| crystal | system | method | remark | 0/-1 trap level above the valence band edge of 4H-SiC [eV] | -1/-2 trap level above the valence band edge of 4H-SiC [eV] |
|---|---|---|---|---|---|
| Si dangling bond (backed by two C and one N) with B substituted for the Si, near the interface of nitrided SiO2 on 4H-SiC(11-20) | 0.7 Å into the 4H-SiC from interface 1 | HSE06 | one site in one model; one charge is only metastable; this method missed its lab check | 3.44 | 3.87 |